- Fr2AgBiBr2Cl4 [I4/mmm]: DFT (PBEsol) mean high-frequency relative permittivity 4.868, n_avg (long-wavelength limit, mean over directions) 2.206, linear birefringence (e-ray index minus o-ray index) 0.165
- Cs4Sn3PbSb4 [P3m1]: DFT (PBEsol) bulk elastic modulus 22 GPa
- Y2Si3 [Fdd2], with the lattice vectors of Sc2Si3: vdW-DF2 density of states N(E) averaged over approximately E_F ± 0.2 eV 0.344 states/eV per atom
- Fe3Co4Ge [P4/mmm], at 8 GPa: HSE06 hybrid DFT density of states N(E) averaged over approximately E_F ± 0.2 eV 0.128 states/eV per atom, near-E_F spin polarization 98.64 %, highest spin magnetic moment among all atomic sites 3.318 μ_B
- vanadium diselenide [R-3m]: r2SCAN+D3(BJ) V/N 20.7 Å³ per atom
- HfTi2Pt4As4 [I-42m]: DFT (PBEsol) lowest ω_opt(Γ) (< 0 if imaginary) 85.89 cm^-1
- Bi2ScAlO6 [R3]: rSCAN (remark: doubtful) harmonic average of the effective mass of holes over crystal directions 2.127 m₀
- HfZrS2Te2 [Cm], +2% equibiaxial strain in (100), other strain components zero: rVV10 (remark: doubtful: the gap is so narrow that the bands may be crossed or inverted) calculated bandgap 0.03 eV